Calculated properties

| compound | symmetry | system | method | result |
|---|---|---|---|---|
| At₂CLu₂ | #164 | two-dimensional crystal, 2-layer slab | LDA | density of states within about 0.2 eV of the Fermi level 0.120 states/eV per atom |
| titanium iron silicide (TiFeSi) | #62 | (010)-oriented surface, 7.7 Å thin film | GGA-PBEsol | density of states within about 0.2 eV of the Fermi level 0.809 states/eV per atom; spin polarisation near the Fermi level -5.37 %; largest spin moment on one atom 1.250 μB |
| V8Al | I4/mmm | (110) surface, 6.3 Å film | r²SCAN | density of states within about 0.2 eV of the Fermi level 1.762 states/eV per atom |
| V-Mo compound V₄Mo | #166 | (0001)-oriented surface, 4.3 Å thin film | r²SCAN | density of states within about 0.2 eV of the Fermi level 1.119 states/eV per atom |